First-principles data

Within TASK, an O vacancy with 2 N in place of 2 O beside it near the interface of amorphous La2O3 on amorphous SiO2 (0.5 Å into the amorphous La2O3 from interface 1) (remark: one site in one model; shallow levels aren't counted) is found to have a thermodynamically stable charge state with E_F at the valence band maximum of amorphous La2O3 of 2 e and a stable charge q with the Fermi energy at the amorphous La2O3 conduction-band edge of -2 e.